formula, space group, case, functional, remark, result, measured
trigonal GeSiO4, "P-3m1, No. 164", at 2 GPa, DFT-PBE, doubtful, calculated smallest direct gap 3.458 eV, -
monoclinic Al3Cu3AgPt5, "P2/m, No. 10", -3% biaxial strain in the (100) plane, RPBE, -, calculated band gap 0.0 eV, -
orthorhombic InYSr2Te5, "Cmc2_1, No. 36", -, DFT-PBE, -, electron effective mass 0.20 electron masses, -
hexagonal Ga2InN3, "P6_3mc, No. 186", -, DFT-PBEsol, -, calculated smallest direct gap 0.561 eV, -
quartz (silica), "P3_221, No. 154", +0.5% biaxial strain in the (0001) plane, PET-OMat-S (machine-learned potential), -, "energy relative to the unstrained cell 0.176 meV/atom; mean in-plane stress, positive in tension 0.437 GPa", -
orthorhombic Al8MoTi3, "Imm2, No. 44", -2% uniaxial strain along [100], PET-OMat-S (machine-learned potential), -, "energy relative to the unstrained cell 1.698 meV/atom; uniaxial stress, positive in tension -1.788 GPa", -
orthorhombic SnSi4Ge5, "Imm2, No. 44", -, DFT-PBEsol, -, volume 23 Å³ per atom, -
tetragonal Mg2GeZnO4, "P4mm, No. 99", on the lattice of Mg2CdZnO4, DFT-PBEsol, -, lowest optical phonon at the zone centre (negative if imaginary) -220.7 cm⁻¹, -
orthorhombic SnSi4C5, "Imm2, No. 44", +1% biaxial strain in the (001) plane, HSE06@PBE, -, calculated band gap 1.8 eV, -
orthorhombic SnHf2SiO8, "Cmm2, No. 35", -, HSE06@PBE, -, calculated smallest direct gap 4.517 eV, -
La3FeAl2O9, P4/mmm, -, DFT (LDA), "doubtful: the k-mesh, or the interpolation on it, may be too coarse", magnetic moment 0.2 μB per atom, -
galena (lead sulfide), -, started as R3m, PW91, doubtful: it includes the strain energy of another functional's geometry, energy relative to the rocksalt structure -0.02 meV/atom, -
orthorhombic ZrHf2GeO8, "Pmm2, No. 25", -, DFT-PBE, -, formation energy -2.9 eV per atom, -
tetragonal SnTiPb2O6, "P4/mmm, No. 123", at 6 GPa, DFT-PBE, -, volume 13 Å³ per atom, -
monoclinic SnZrPb2Se6, "Cm, No. 8", -, DFT-r2SCAN, -, mean distance from the Se site to its 2 nearest neighbours 2.736 Å, -
monoclinic Nb3TaAs2Sb2, "Cm, No. 8", -, r2SCAN+rVV10, doubtful: it includes the strain energy of another functional's geometry, formation energy -0.5 eV per atom, -
η-Sn4Au, "Ccce, No. 68", "-2.25% biaxial strain in the (001) plane, other dimensions held", DFT-PBEsol, -, "density of states within about 0.2 eV of the Fermi level 0.417 states/eV per atom; mean in-plane stress, positive in tension -3.807 GPa", -
B1 indium nitride, -, -, DFT-r2SCAN, -, bulk modulus 186 GPa, bulk modulus 170 GPa (rocksalt)
η2-AlCu, C2/m, -, DFT-PBEsol, -, density of states within about 0.2 eV of the Fermi level 0.204 states/eV per atom, -
Cd2HgTe3, I-4m2, -, DFT-PBEsol, without LO-TO splitting, highest zone-center phonon 148 cm⁻¹, -
monoclinic Al5InP6, "Cm, No. 8", -, PET-OMAD-S (machine-learned potential), -, volume 21 Å³ per atom, -
L12 Ni3Fe, Pm-3m, -, DFT-PBE, -, magnetic moment 1.2 μB per atom, "saturation moment per atom 1.2 μB (Cu3Au type, 0 K, ordered state)"
TaMo2ReS8, P2/m, at 4.5 GPa, rev-vdW-DF2, -, calculated band gap 0.0 eV, -
monoclinic Zr3S2Se2Te2, "C2/m, No. 12", -, r2SCAN+rVV10, doubtful: it includes the strain energy of another functional's geometry, formation energy -1.5 eV per atom, -